crystal	symmetry	system	functional	remark	result
Si–Ge bond cleavage in SiH2(GeH3)-GeH3 (a cluster model of SiGe) by aqueous F⁻ in the presence of NH4⁺	-	with 3 extra waters treated explicitly, 1 mol L⁻¹ preassembled etchant, direct pathway involving no adduct	ωB97M-V/SMD//B3LYP-D4	this method missed its lab check	free energy of the pre-reaction complex with respect to the isolated reactants at 25 °C 29.5 kJ/mol; Gibbs energy of the first intermediate relative to the separated reactants (with the bond broken and a new group on the center, 25 °C) 68.7 kJ/mol; Gibbs free energy of the second intermediate (bond cleaved, new group on the central atom) relative to the separated reactants at 25 °C 68.6 kJ/mol; ΔG‡ for H transfer via TS3 measured from the separated reactants at 25 °C 82.8 kJ/mol; G_rel of the product complex (25 °C, reference: infinitely separated reactants) -15.0 kJ/mol
amorphous phase of In-Ga-Zn-O with 10:1:1 cation stoichiometry	-	In atom (bonded to 5 O; 3.70 Å from the defect) at interstitial H (charge -1; as a hydroxyl; nearest metals Ga at 2.4 Å, In at 2.8 Å, In at 3.0 Å, In at 3.1 Å and In at 3.1 Å)	LAK on r²SCAN geometries	such values missed their lab check, which had only other elements; a learned potential made the glass; metals trap two of the electrons, and in HSE06 such forms are almost never as stable as charge +1; includes a lasting rearrangement of the glass	¹¹⁵In quadrupolar coupling constant C_Q -158 MHz
gas-phase dissociative ionization e⁻ + PMe2(NEt2) → PMe2 + NEt2⁺ (rearranged) + 2 e⁻	-	-	B2GP-PLYP-D3(BJ)//ωB97X-D3(BJ)	not checked against measurements	E_th (thermochemical, 0 K) 7.95 eV
clean Ru(0001) vs. amorphous SiO2 with 4.1 OH/nm²	-	initial uptake of tricarbonyl(trimethylenemethane)ruthenium after the inhibitor aniline (100 Pa; a layer with a one-molecule gap in each cell wherever it stays), under 10 Pa of precursor	transition-state theory on r²SCAN+rVV10 (no better than guessing on published processes)	this method missed its lab check on sticking probabilities; first steps on ideal surfaces, not a film's selectivity; one patch of a glass that a learned potential made; the limits are for a further step that takes 1 s or no time; the reference surface relaxed to a lower form; the slab has a lower form; this approach missed its lab check on selectivity; uptake on Ru(0001) may be too high	lower bound on log10(r_uptake on Ru(0001) / r_uptake on SiO2) at 250 °C 7.3; lower bound on log10(r_uptake on Ru(0001) / r_uptake on SiO2) at 350 °C 7.0; maximum log10 ratio of uptake rates, Ru(0001) over SiO2, at 250 °C (upper bound) 8.8; maximum log10 ratio of uptake rates, Ru(0001) over SiO2, at 350 °C (upper bound) 10.3
t-Hf0.5Zr0.5O2:Gd (P42/nmc) with 18.8% Gd on the cation sublattice and 4.69% charge-compensating V_O on the O sublattice	-	unstressed, disorder represented by a single Hf13Zr13Gd6O61 quasirandom cell	r²SCAN+rVV10	the tetragonal cell is distorted, and is tetragonal only on average; nearer to cubic than to tetragonal	mass density ρ 8.253 g cm⁻³; effective polar phonon frequency ω_eff 249 cm⁻¹
an isolated pair of neutral Ca and Se atoms	-	lowest electronic state found, spin-unrestricted	scalar-relativistic CCSD(T)	unlike r2SCAN's	number of excess majority-spin electrons at a distance of 1.2 Å 0.00
CCCHCHCC/C54-TiSi2(131) (Si/Ti-terminated, axis convention a < b < c)	-	-	RPBE//rev-vdW-DF2	the same calculation in rev-vdW-DF2 missed its lab check	formation energy ΔE_f with respect to gaseous CH4 and H2 9.04 eV
clean (110) facet of W	-	butyl(dimethylamino)dimethylsilane adsorbed, surface cell area 1.13 nm²	transition-state theory on rev-vdW-DF2//r²SCAN+rVV10	this method missed its lab check on desorption; crowded by its periodic images	activation energy of non-dissociative desorption at 250 °C (Arrhenius) 1.39 eV; base-10 logarithm of the rate constant for desorption of the intact molecule in s⁻¹ at 150 °C 3.7; base-10 logarithm of the rate constant for desorption of the intact molecule in s⁻¹ at 250 °C 6.9; base-10 logarithm of the rate constant for desorption of the intact molecule in s⁻¹ at 350 °C 9.1; base-10 logarithm of the rate constant for desorption of the intact molecule in s⁻¹ at 450 °C 10.6
single gas-phase pair of neutral Mg and La atoms	-	lowest electronic state located, positive if the negative end points away from La	scalar-relativistic r²SCAN	-	μ(R = 1.2 Å) 3.97 D; μ(R = 1.3 Å) 4.12 D; μ(R = 1.4 Å) 4.19 D; μ(R = 1.5 Å) 4.35 D; μ(R = 1.6 Å) 4.52 D; μ(R = 1.8 Å) 4.45 D
otherwise H-terminated Si(110)	-	reaction Si2H6(g) → Si2H5* + H* (dissociative adsorption) at two bonded surface atoms (bare Si and bare Si), 1.25 nm² supercell	transition-state theory on HSE06-D3(BJ)//r²SCAN+rVV10 with a CCSD(T) cluster correction	r2SCAN+rVV10 missed its lab check on barriers	log10 r (r in s⁻¹ per free site), from the gas phase at 1 Torr and 400 °C 1.7; log10 r (r in s⁻¹ per free site), from the gas phase at 1 Torr and 600 °C 1.7; log10 r (r in s⁻¹ per free site), from the gas phase at 1 Torr and 800 °C 1.7; log10 r (r in s⁻¹ per free site), from the gas phase at 1 Torr and 1000 °C 1.8; common logarithm of the rate constant in s⁻¹ for the adsorbed reactant to cross the barrier at 400 °C 9.3; common logarithm of the rate constant in s⁻¹ for the adsorbed reactant to cross the barrier at 600 °C 9.9
thermal ALD of NiAl on Al/Ni-terminated NiAl(110) from Ni(EtCp)2, then Al(C2H5)3	-	doses: 10 Pa for 2 s then 100 Pa for 10 s, with 5 s purges	a mean-field microkinetic model on optB88-vdW//rev-vdW-DF2 (worse than guessing on published processes)	this model missed its lab check; growth from the precursor alone may be false; the model has no sink for the precursor's carbon, so any that stays limits growth; no growth of NiAl, with solid C favoured; that may be false, as this functional puts deposition too far uphill; not yet steady	net growth per cycle of aluminum at a deposition temperature of 200 °C 0.042 atoms/nm²; net growth per cycle of nickel at a deposition temperature of 200 °C 0.010 atoms/nm²; net growth per cycle of aluminum at a deposition temperature of 300 °C 0.00 atoms/nm²; net growth per cycle of nickel at a deposition temperature of 300 °C 0.00 atoms/nm²
amorphous Ga-Zn-O with Ga:Zn = 1:1	-	O atom (bonded to 2 Ga and 1 Zn; 3.25 Å from the defect) at interstitial H (charge -1; as a hydroxyl; nearest metals Zn at 2.5 Å, Ga at 2.6 Å, Zn at 2.6 Å, Zn at 2.6 Å and Zn at 2.6 Å)	r²SCAN	such values missed their lab check; a learned potential made the glass; it may ionize in a larger cell; metals trap two of the electrons, and in HSE06 such forms are almost never as stable as charge +1; includes a lasting rearrangement of the glass	C_Q(¹⁷O) 4.56 MHz; electric-field-gradient (EFG) asymmetry η 0.34
Ir atom inserted into amorphous Ru50Zr50	-	inserted into the largest voids, then relaxed, average over sites	RPBE on r²SCAN geometries	not checked against measurements; a learned potential made the glass	solution energy relative to bulk Ir -0.86 eV; formation energy of the saddle-point configuration of the lowest-barrier hop, with μ_Ir = E(bulk Ir) 0.19 eV
surface reaction CFO_ads → CF_ads + O_ads on single-crystal Co(0001)	-	-	r²SCAN+rVV10//rev-vdW-DF2	the same calculation in rev-vdW-DF2 missed its lab check	E_TS − E_IS, with the adsorbed reactant as initial state 0.87 eV
reaction Cu(hfac)2* → Cu(hfac)* + hfac* on Al-terminated θ-CuAl2(001) precovered with 0.5 hfac per nm²	-	1.83 nm² cell, hfac: hexafluoroacetylacetonate	harmonic transition-state theory on rev-vdW-DF2	this method missed its lab check on clean surfaces' barriers; an adsorbed state may be short-lived; it may split as it lands; the surface itself rearranges; no saddle was found on the path; may be too fast, as any rise to the separated fragments isn't counted	log10(k_f/s⁻¹) at 200 °C 13.0; log10(k_f/s⁻¹) at 300 °C 13.1; log10(k_f/s⁻¹) at 400 °C 13.1
surface reaction CH3CH(CH3)NC(CH3)O_ads → CH3C(CH3)NC(CH3)O_ads + H_ads on single-crystal Cu(111)	-	-	RPBE//rev-vdW-DF2	not checked against measurements	Δ_rE for separately adsorbed species 1.12 eV
wurtzite GaN with Fe on 8.33% of the cation sites	-	stress-free, one quasi-random Ga44Fe4N48 cell, single domain	GGA-PBEsol	not checked against measurements; the gap is narrow, which makes responses unsure	elastic stiffness constant C11 331 GPa; elastic stiffness constant C12 130 GPa; elastic stiffness constant C13 99 GPa; elastic stiffness constant C33 366 GPa; elastic stiffness constant C44 86 GPa
wurtzite GaN with Lu on 16.7% of the cation sites	-	stress-free, one quasi-random Ga40Lu8N48 cell	GGA-PBEsol	the same calculation in r2SCAN+rVV10 missed its lab check	ε_xx^∞ (x ⊥ c) 6.13; optical dielectric constant along the c-axis 6.31
Pca2₁ Hf0.5Zr0.5O2 with 6.25% Ge on the cation sites	-	stress-free, single Hf15Zr15Ge2O64 special quasirandom structure, collective polarization reversal through the Pbcm intermediate with oxygen crossing the cation planes	HSE06 on r²SCAN+rVV10 geometries	not checked against measurements	ferroelectric switching energy barrier 196.4 meV per formula unit
dinickel silicide (Ni2Si)	Pnma	C at a vacancy trap on the Ni sublattice, energetically most favorable Ni site, C adjacent to 3 Ni and 3 Si	r²SCAN	not checked against measurements	binding energy of interstitial carbon to the vacancy excluding ZPE (positive for attraction) 0.36 eV; binding energy E_b between the vacancy and the C interstitial (zero-point vibrations included, positive if binding is favourable) 0.39 eV
dissociative attachment of a free electron to SiH3(NiPr2) (gas phase, products SiH2(NiPr2)⁻ and H)	-	-	PBE0-D3(BJ)//ωB97X-D3(BJ)	not checked against measurements	E_th (thermochemical, 0 K) 2.56 eV
wurtzite Al0.75Sc0.25N(0001) film sandwiched between C-terminated TaC(111) electrodes under short-circuit conditions	-	8 cation layers thick, ordered alloy with minority cations in zigzag chains, rock-salt TaC strained to match the film, abrupt interfaces, single domain	PBEsol with a finer k-mesh on r²SCAN+rVV10 geometries	the same calculation in HSE06 missed its lab check	electron barrier height for polarization directed away from the interface 1.76 eV; φ_Bn at the interface where P points from the film into the electrode 2.45 eV; hole barrier Φ_h at the interface with negative bound polarization charge 1.93 eV; hole SBH at the interface on the head side of the polarization vector 1.24 eV
CH3C(C)CHC(CH2)CH3 adsorbate on Ru(0001)	-	-	optB88-vdW//rev-vdW-DF2	the same calculation in rev-vdW-DF2 missed its lab check	formation energy ΔE_f with respect to gaseous CH4 and H2 4.49 eV
gas-phase ion-pair formation e⁻ + AlH2(NMe2) → AlH2⁺ + NMe2⁻ + e⁻	-	-	ωB97M-V//ωB97X-D3(BJ)	not checked against measurements	E_th (thermochemical, 0 K) 10.62 eV
α-quartz silica	-	S_O–Mg_Si complex, charge -2, atom: O with 1 Si at 1.56 Å and 1 Mg at 1.89 Å, 1.9 Å from the defect	HSE06 ΔSCF on r²SCAN geometries	such values missed their lab check	O 1s core-level binding energy shift from the defect-free crystal -4.25 eV
transition state of the gas-phase reaction Hf(CH3O)(MeCp)2(CH3) + Si(NH2)4 → Hf(CH3O)(MeCp)2(NH2) + Si(CH3)(NH2)3	-	singlet path; second reactant: a molecular model of an amino group; surface modeled: silicon nitride	ωB97X-D3(BJ)	another of the model's groups binds in the highest saddle, which may lie too low	r(Si–C) for the bond being formed 2.46 Å; Si–C Mayer bond order (forming bond) 0.32
tungsten disilicide (WSi2)	I4/mmm	random vacancies on the W sublattice, 12.2 defects per 100 lattice sites, i.e. 37% of the W sublattice, static lattice, directionally averaged	r²SCAN + Kubo-Greenwood on PBEsol geometries	not checked against measurements; over 15% unsure, as the sampled cells differ; the true value may be far higher, owing to localization; the host has few or slow carriers, so it may be off severalfold; many defects may have changed form on relaxing; a cell changed shape, which a film might not allow	ρ_0 477 μΩ·cm; concentration-normalised residual resistivity of the defects 39 μΩ cm per % of sites
pre-reaction complex of the gas-phase ligand exchange AlF3 + Al(CH3)2Cl → AlClF2 + Al(CH3)2F	-	multiplicity: singlet	r²SCAN-D4//ωB97X-D3(BJ)	not checked against measurements	H(298 K) − ΣH(free reactants, 298 K) -157.1 kJ/mol
amorphous Ta2O5 surface with an OH density of 4.7 nm⁻²	-	reaction O-H* + Hf(OtBu)4 → O-Hf(OtBu)3* + tBuOH (Hf(OtBu)4 = tetrakis(tert-butoxo)hafnium), supercell area 1.27 nm², p_gas = 10 Pa	transition-state theory on rev-vdW-DF2//r²SCAN+rVV10	this method missed its lab check on sticking probabilities; a higher saddle may lie on the way; a lower path may exist; crowded by its periodic images; one patch of a glass that a learned potential made; the slab has a lower form	Arrhenius activation energy referenced to the adsorbed state at 250 °C 0.05 eV; log10(k/s⁻¹) from the adsorbed state at 250 °C 11.4; base-10 logarithm of the reverse rate coefficient in s⁻¹ at 250 °C 12.9; log10 of the reaction probability at 250 °C 0.0
magnesium oxide (MgO)	-	H_i–V_Mg complex, charge +1, spin 1, about Cs symmetry, nucleus: O with 5 Mg at 2.12 to 2.23 Å, 2.96 Å from the atom with the most spin	PBEsol on HSE06 geometries	HSE06, which gave the structure, may spread the hole too far	isotropic hyperfine interaction with the oxygen-17 nucleus -9.67 MHz; ¹⁷O dipolar hyperfine coupling T (A∥ = a_iso + 2T) -28.9 MHz; e²qQ/h for ¹⁷O -6.73 MHz; spin-up minus spin-down electron count in the atom's Voronoi cell 0.434 electrons
first transition state (TS1) for aqueous Si-O scission in the SiO2 model cluster Si(OSiH3)2F-OSiH3 by H3PO4 in the presence of H3O⁺	-	3 further explicit waters, etchant at 1 mol/L, its parts already together, associative path; at this point: Si-O forms	B3LYP-D4/C-PCM	-	d(Si–O) for the bond to the leaving group 1.610 Å; magnitude of the imaginary wavenumber 90 cm⁻¹; bond-forming Si–O distance 2.321 Å; bond angle between the attacking and departing groups 80 degrees
m-zirconia	-	Re_Zr defect, μ_tot(q = -1) = 2 μB, μ_tot(q = -2) = 1 μB, q = -1 in a metastable atomic configuration	r²SCAN	one charge is never the lowest (negative U); the spin is unsure; from an extrapolated curve; such barriers missed their lab check, and real ones can be far lower	nonradiative electron capture barrier in the Marcus approximation, charge state -1 before capture 0.12 eV